[r2SCAN meta-GGA] Fe6SiP2 (space group P-62m): computed VBM–CBM gap = 0.0 eV
[r2SCAN meta-GGA] ZrTa4B10 (space group R-3m): net spin moment = 0.0 μB per atom
[optB86b-vdW] 3R-AgInO2: net spin moment = 0.0 μB per atom
[r2SCAN+rVV10] MoSi2-type Zr2Pd (space group I4/mmm), (110) surface: γ_surf = 2.1 J/m^2